* rock-salt NaBr (Fm-3m): RPBE electronic permittivity 2.68 [observed: electronic permittivity = 2.62 (square of refractive index, labelled sodium D line)]
* alpha-CsCl (Pm-3m): RPBE electronic permittivity 2.49 [observed: electronic permittivity = 2.6 (square of refractive index)]
* BaZnF4 (barium zinc fluoride) (No. 36): r²SCAN0 electronic permittivity 2.27
* BaNd2ZnO5 (No. 140): PBE0 electronic permittivity 4.14
* 1T-zirconium disulfide (No. 164): revPBE (remark: it relaxed far from the starting structure) electronic permittivity 5.84 [observed: electronic permittivity = 9.23 (CdI2 type, in the basal plane, 298 K, infrared reflectance)]
* Bi2Mo2O9 (P21/c): B3LYP electronic permittivity 4.39